AlAsGaSb (space group #156), (0001) in-plane biaxial strain of +1.6%
functional: DFT-LDA
lowest q = 0 optical phonon frequency ν_opt (minus sign if imaginary): 51.22 cm-1

Sn2SSe (space group R-3m), at 0.5 GPa
functional: PET-OMat-S (machine-learned potential)
lowest q = 0 optical phonon frequency ν_opt (minus sign if imaginary): -33.23 cm-1

NaSbF4 (space group R-3m)
functional: PET-MAD-S 1.6 (machine-learned potential)
lowest q = 0 optical phonon frequency ν_opt (minus sign if imaginary): -135.1 cm-1

wurtzite GaP (space group P63mc)
functional: DFT (PBE)
lowest q = 0 optical phonon frequency ν_opt (minus sign if imaginary): 77.28 cm-1

V2WTa (space group Fm-3m)
functional: vdW-DF
lowest q = 0 optical phonon frequency ν_opt (minus sign if imaginary): 142.2 cm-1

alpha′-Ag3In (space group Pm-3m)
functional: SevenNet-l3i5 (machine-learned potential)
lowest q = 0 optical phonon frequency ν_opt (minus sign if imaginary): 70.17 cm-1

Hf4Al2CN (space group P-3m1)
functional: PET-MAD-S 1.6 (machine-learned potential)
lowest q = 0 optical phonon frequency ν_opt (minus sign if imaginary): 57.65 cm-1

AsBaCdF (space group #129), +3% uniaxial deformation along [001], cell otherwise fixed
functional: DFT (PBEsol)
lowest q = 0 optical phonon frequency ν_opt (minus sign if imaginary): 52.38 cm-1

hexagonal close-packed Sn, at p = 4.5 GPa
functional: SevenNet-0 (machine-learned potential)
lowest q = 0 optical phonon frequency ν_opt (minus sign if imaginary): 35.88 cm-1

BiSbSeTe2, free-standing 2D crystal
functional: PET-OMat-S (machine-learned potential)
lowest q = 0 optical phonon frequency ν_opt (minus sign if imaginary): 39.22 cm-1

tetradymite-type Sb2SeTe2 (space group R-3m), +1.6% biaxial strain in the (0001) plane
functional: PET-OMAD-S+D3(BJ) (machine-learned potential)
lowest q = 0 optical phonon frequency ν_opt (minus sign if imaginary): 55.58 cm-1

CoErH6V2 (space group #38)
functional: PET-OMat-S (machine-learned potential)
remark: not the ground state
lowest q = 0 optical phonon frequency ν_opt (minus sign if imaginary): -545.6 cm-1

FeSi-type RuSi (space group #198)
functional: DFT-LDA
lowest q = 0 optical phonon frequency ν_opt (minus sign if imaginary): 164.2 cm-1

CaO3Ti (space group #221), in the SrTiO3 lattice
functional: DFT (PBEsol)
lowest q = 0 optical phonon frequency ν_opt (minus sign if imaginary): -168.0 cm-1

W2Zr (space group #227), (001) in-plane biaxial strain of -2.4%
functional: MACE-MPA-0 (machine-learned potential)
lowest q = 0 optical phonon frequency ν_opt (minus sign if imaginary): 98.21 cm-1

CaMnS2 (space group #160)
functional: SevenNet-0 (machine-learned potential)
remark: not the ground state
lowest q = 0 optical phonon frequency ν_opt (minus sign if imaginary): 64.10 cm-1

C3Ta2V (space group #71)
functional: PET-OMAD-S (machine-learned potential)
lowest q = 0 optical phonon frequency ν_opt (minus sign if imaginary): 49.59 cm-1

AuInSb2 (space group #156)
functional: DFT (PBEsol)
lowest q = 0 optical phonon frequency ν_opt (minus sign if imaginary): 25.22 cm-1

TiCu2Al (space group P4mm)
functional: PET-OMat-S (machine-learned potential)
lowest q = 0 optical phonon frequency ν_opt (minus sign if imaginary): 170.2 cm-1

WC-type NV (space group #187)
functional: DFT (PBE)
lowest q = 0 optical phonon frequency ν_opt (minus sign if imaginary): 544.9 cm-1

PbSnSSe (space group Pmm2), -2.25% biaxial strain in the (001) plane
functional: PET-OMat-S (machine-learned potential)
lowest q = 0 optical phonon frequency ν_opt (minus sign if imaginary): 43.74 cm-1

wurtzite InN (space group #186), (10-10) in-plane biaxial strain of -1.5%
functional: GFN1-xTB (tight binding)
lowest q = 0 optical phonon frequency ν_opt (minus sign if imaginary): 66.49 cm-1

SiO2 (space group P6222)
functional: MACE-MPA-0 (machine-learned potential)
lowest q = 0 optical phonon frequency ν_opt (minus sign if imaginary): -54.05 cm-1

CdAl2 (space group P-3m1)
functional: DFT (PBEsol)
lowest q = 0 optical phonon frequency ν_opt (minus sign if imaginary): 59.90 cm-1

SrC2-II (space group C2/c), -1% uniaxial strain along [001]
functional: DFT (PBE)
lowest q = 0 optical phonon frequency ν_opt (minus sign if imaginary): 55.57 cm-1
average ε∞: 3.536
long-wavelength index of refraction (isotropic average): 1.880

K2NiO2 (space group #139), -3.6% biaxial strain in (001), no Poisson relaxation
functional: DFT (PBEsol)
lowest q = 0 optical phonon frequency ν_opt (minus sign if imaginary): 88.63 cm-1

fluorite-type NiSi2
functional: DFT (PBE)
lowest q = 0 optical phonon frequency ν_opt (minus sign if imaginary): 295.6 cm-1

ordered Ta0.5Nb0.5P (space group #123)
functional: PET-MAD-S 1.6 (machine-learned potential)
lowest q = 0 optical phonon frequency ν_opt (minus sign if imaginary): -195.1 cm-1

Al3As2Sb (space group #156), (0001) in-plane biaxial strain of -4.5%
functional: DFT (PBE)
lowest q = 0 optical phonon frequency ν_opt (minus sign if imaginary): 49.14 cm-1

In2GaAl2Sb5 (space group R3m)
functional: DFT (PBE)
lowest q = 0 optical phonon frequency ν_opt (minus sign if imaginary): 26.97 cm-1

MgCuZn2 (space group Fm-3m)
functional: DFT (PBEsol)
lowest q = 0 optical phonon frequency ν_opt (minus sign if imaginary): 128.8 cm-1

ilmenite-type GeMgO3
functional: DFT (PBE)
lowest q = 0 optical phonon frequency ν_opt (minus sign if imaginary): 188.8 cm-1
average ε∞: 3.644
long-wavelength index of refraction (isotropic average): 1.909
double refraction (ne − no): -0.097
expt.: GeMgO3 (phase not stated): refractive index = 1.741 (at 589 nm, least principal value)